Calculated properties

## the gas-phase dissociation MoO2(acac)2 → MoO(acac)2 + O, acac: acetylacetonato
B2GP-PLYP-D3(BJ)//ωB97X-D3(BJ) results
remark: not checked against measurements
energy required to break the bond at T = 0 K: 5.73 eV

## gas-phase dissociation BMe3(NMe3) → BMe2(NMe3) + CH3
ωB97M-V//ωB97X-D3(BJ) results
remark: not checked against measurements
energy required to break the bond at T = 0 K: 4.14 eV

## GaF2I → GaFI + F (gas phase)
PBE0-D3(BJ)//ωB97X-D3(BJ) results
remark: not checked against measurements
energy required to break the bond at T = 0 K: 4.90 eV

## the gas-phase dissociation GaCl2(NH3) → GaCl2 + NH3
B2GP-PLYP-D3(BJ)//ωB97X-D3(BJ) results
remark: not checked against measurements
energy required to break the bond at T = 0 K: 0.93 eV

## gas-phase dissociation AlH2(vinyl) → AlH(vinyl) + H
CCSD(T)//ωB97X-D3(BJ) results
remark: not checked against measurements
energy required to break the bond at T = 0 K: 3.63 eV

## the gas-phase dissociation InPhCl2 → InCl2 + Ph
ωB97M-V//ωB97X-D3(BJ) results
remark: not checked against measurements
energy required to break the bond at T = 0 K: 3.14 eV

## gas-phase dissociation SiF4(NMe3) → SiF3(NMe3) + F
B2GP-PLYP-D3(BJ)//ωB97X-D3(BJ) results
remark: not checked against measurements
energy required to break the bond at T = 0 K: 6.73 eV

## MoBr(CO)2 → Mo(CO)2 + Br (gas phase)
PBE0-D3(BJ)//ωB97X-D3(BJ) results
remark: not checked against measurements; a ground state's spin is unsure
energy required to break the bond at T = 0 K: 3.74 eV